First-principles data

compound & space group & case & method & result \\
\hline
trigonal Zr2S2SeTe & P3m1, No. 156 & lattice parameters set to Pt2S2SeTe values & DFT (r2SCAN) & density of states within about 0.2 eV of the Fermi level 0.174 states/eV per atom \\
CaF2-type NiSi2 & - & +4.5% [110]/[001] shear strain & DFT (r2SCAN) & density of states within about 0.2 eV of the Fermi level 0.283 states/eV per atom; mean Fermi velocity 6.345 10⁵ m/s; energy relative to the unstrained cell 8.339 meV/atom; shear stress 4.327 GPa \\
tetragonal IrNiCu & I4mm, No. 107 & at a pressure of 5 GPa & r2SCAN+SOC & density of states within about 0.2 eV of the Fermi level 1.219 states/eV per atom; mean Fermi velocity 2.586 10⁵ m/s \\
cubic Ti3Te & Pm-3n, No. 223 & - & DFT (PBEsol) & density of states within about 0.2 eV of the Fermi level 1.483 states/eV per atom; shear modulus (Hill average) 25.50 GPa; Young's modulus (Hill average) 71.78 GPa; elastic constant C11 214.1 GPa; elastic constant C12 86.59 GPa; elastic constant C44 12.29 GPa \\
orthorhombic Zr2HfN3 & Immm, No. 71 & - & HISS & density of states within about 0.2 eV of the Fermi level 0.263 states/eV per atom \\
hexagonal MoRh & P-6m2, No. 187 & - & DFT-LDA & density of states within about 0.2 eV of the Fermi level 0.905 states/eV per atom; mean Fermi velocity 5.033 10⁵ m/s \\
tetragonal VNi2Zn & P4/mmm, No. 123 & lattice parameters set to VRu2Zn values & vdW-DF-cx & density of states within about 0.2 eV of the Fermi level 1.136 states/eV per atom; mean Fermi velocity 2.394 10⁵ m/s; spin polarisation near the Fermi level 15.44 %; largest spin moment on one atom 0.983 μB \\
trigonal Li2SnSTe2 & P3m1, No. 156 & - & DFT-LDA & density of states within about 0.2 eV of the Fermi level 0.497 states/eV per atom \\
tetragonal Rh2PdAl & P4/mmm, No. 123 & lattice parameters set to Rh2CuAl values & MS2 & density of states within about 0.2 eV of the Fermi level 0.824 states/eV per atom; mean Fermi velocity 3.254 10⁵ m/s \\
tetragonal AlCu & I41/amd, No. 141 & - & DFT (PBEsol) & density of states within about 0.2 eV of the Fermi level 0.358 states/eV per atom; mean Fermi velocity 8.987 10⁵ m/s; Drude plasma energy (mean over directions) 8.065 eV; Drude plasma energy (in the basal plane) 8.348 eV; Drude plasma energy (along c) 7.469 eV; resistivity times mean free path, ρλ (mean over directions) 7.674 10⁻¹⁶ Ω m² \\
trigonal PbGe6Si & P3m1, No. 156 & - & mBEEF & density of states within about 0.2 eV of the Fermi level 0.104 states/eV per atom \\
Ba2Ga & I4/mcm & - & OFR2 & density of states within about 0.2 eV of the Fermi level 0.968 states/eV per atom \\